DFT-HSE06 gives NaNbN2 (#14) a calculated minimum direct band gap of 2.91 eV and a calculated band-gap energy (incl. SOC) of 2.52 eV.

DFT-r2SCAN predicts that Ta5C3N3 (#12) has a formation energy per atom of -0.9 eV per atom.

r2SCAN+U gives nickel dinitrate (Ni(NO3)2) (#14) a theoretical density of 3.17 g/cm^3 and an E_compound − E_competing phases of -134 meV atom⁻¹.

DFT-HSE06 predicts that Rb2K2OCl2 (#139) has a calculated bandgap of 2.1 eV.

RPA, on RPBE's structures predicts that a (110)-oriented RhSn2 surface (#140) has an adsorption energy of OH in the random phase approximation of 0.26 eV, a RPA adsorption energy of O of 0.55 eV and a RPA relative adsorption energy E_ad(O) − E_ad(OH) of 0.29 eV.

r2SCAN+rVV10 gives Mg8Hg6AlRuTe16 (#8) a maximum on-site magnetic moment of 1.87 Bohr magnetons, a magnetization of 0.00 T and an energy by which FM order is favored over the best competing order of -21 meV per magnetic atom.

DFT (LDA) predicts that YZr3N4 (#221) has a formation energy per atom of -2.1 eV per atom.

DFT-r2SCAN gives Sc6GeN5 (#99) (non-spin-polarized) a volume per atom of 13 A^3/atom.

DFT-r2SCAN predicts that the (01-18) surface of TiFeCoSi (R-3m) has a work function of 4.4 eV.

DFT-r2SCAN predicts that AgCO3 (#63) has a formation energy per atom of -0.9 eV per atom.

DFT-r2SCAN gives AlSiCN (#25) a volume per atom of 10 A^3/atom.

DFT-r2SCAN gives Ba4Cu3Te3 (#164) a volume per atom of 36 A^3/atom.